Calculated properties

We ran HSE06-D3(BJ)//r2SCAN+rVV10 on the reaction N-AlMe2* + N → N-AlMe(CH2)* + NH (hydrogen abstraction by a radical; following N-H* + AlMe3 → N-AlMe2* + CH4; the grafted Al is bonded to one N and one NH2 of the surface) on NH₂/H-terminated AlN(101̄0) (one NH₂ per surface Al, one H per surface N) (calculated in a cell of 0.93 square nanometers) (remark: not checked against measurements; no other adsorption site was searched) and found that its adsorption energy before reaction (negative if bound) is -0.08 eV. When the reaction N-H* + AlMe2Cl → N-AlMeCl* + CH4 (first ligand exchange) on β-Si3N4(0001) with 6.0 NH2 and 6.0 NH per nm² (1.50 nm² cell) is calculated with HSE06-D3(BJ)//r2SCAN+rVV10 (remark: not checked against measurements), the adsorption energy before reaction (negative if bound) is -1.90 eV, the reaction energy (from the separated reactants to the separated products) is -1.43 eV, the reaction energy (from the separated reactants to the separated products, at the best site found) is -2.31 eV, the reaction energy (from the separated reactants to the adsorbed products, before desorption) is -1.61 eV and the desorption energy of the gaseous product is 0.18 eV.